Calculated properties

Task: estimate the r²SCANh result for scheelite CaWO4.
Answer: total magnetic moment per atom 0.00 μB per atom